Simulation summary

We ran TASK on V_As close to the interface of Al2O3 and As-terminated GaAs(001) (6.5 Å into the GaAs from interface 1, the upper As-terminated (001) face of GaAs against Al2O3, at a site bonded to 4 Ga) (remark: one site in one model; one charge is only metastable; the same calculation in HSE06 missed its lab check) and found that its transition level above valence band of GaAs (+3/+2) is -0.22 eV, its transition level above valence band of GaAs (+3/+1) is -0.45 eV and its transition level above valence band of GaAs (+2/+1) is -0.69 eV.
We ran HISS on an O vacancy near the HfO2/Ga-terminated GaAs(001) interface (5.7 Å into the amorphous HfO2 from interface 2, the lower cation-terminated (001) face of GaAs against HfO2, at a site bonded to 3 Hf) (remark: one site in one model; one charge is only metastable; not converged with the cell's size; the same calculation in HSE06 missed its lab check) and found that its transition level above valence band of GaAs (+1/0) is 3.02 eV.